Calculated properties

We ran r2SCAN on trigonal SrAl₂Si₂ (space group P3̄m1) (under 6 GPa) and found that its calculated E_gap is 0.0 eV.